Computed values

* adsorbate-free Ru(0001), O atom (bonded to C and Ti, and to Ru of the surface; one of 3 alike) of intact adsorbed Ti(OiPr)4, surface coverage 0.63 nm⁻²: RPBE ΔSCF on r2SCAN+rVV10 geometries (remark: its lab check passed, but had no case like this) O 1s core-level binding energy (CLBE, Fermi-level reference, aligned to one measured peak) 531.58 eV
* RuTi (Pm-3m), dissolved Si, rich limits set by the pure elements or spontaneous vacancies, ignoring other compounds: RPBE on r2SCAN geometries (remark: the same calculation in r2SCAN missed its lab check; this route is in doubt) Ru-rich equilibrium activation enthalpy of diffusion via V_Ru, with its most stable site as the zero of energy 8.57 eV, equilibrium Ea for Ti-vacancy-assisted diffusion from the ground-state site, Ru-rich 4.43 eV, equilibrium Ea for Ru-vacancy-assisted diffusion from the ground-state site, Ti-rich 4.57 eV, Ti-rich equilibrium activation enthalpy of diffusion via V_Ti, with its most stable site as the zero of energy 6.35 eV